{"formula": "V2CAs2", "sg": "#12", "xc": "rVV10", "volume [Å³ per atom]": 15}
{"formula": "Ba3Ca3Bi2SbH3", "sg": "R32", "xc": "DFT (PBEsol)", "formation energy [eV per atom]": -0.8}
{"formula": "L10 AuCu", "case": "[001] axis strained uniaxially by -1.6%", "xc": "r2SCAN meta-GGA", "density of states within about 0.2 eV of the Fermi level [states/eV per atom]": 0.287}
{"formula": "ordered ScAl0.5In0.5", "sg": "#225", "xc": "BEEF-vdW", "bulk modulus [GPa]": 69}
{"formula": "KFe2IO6", "sg": "#146", "xc": "HISS", "volume [Å³ per atom]": 13}
{"formula": "BaTiF6", "sg": "#67", "xc": "r2SCAN meta-GGA", "remark": "doubtful: two programs disagree under PBEsol", "lowest optical phonon at the zone centre (negative if imaginary) [cm⁻¹]": -96.43}
{"formula": "Zn2SiSeS3", "sg": "#1", "xc": "PET-OMAD-S (machine-learned potential)", "remark": "without LO-TO splitting", "highest zone-center phonon frequency [cm⁻¹]": 508}
{"formula": "Hf4S5Te3", "sg": "Pm", "case": "+1.6% uniaxial strain along [100]", "xc": "HISS+SOC", "remark": "doubtful", "calculated smallest direct gap [eV]": 0.585}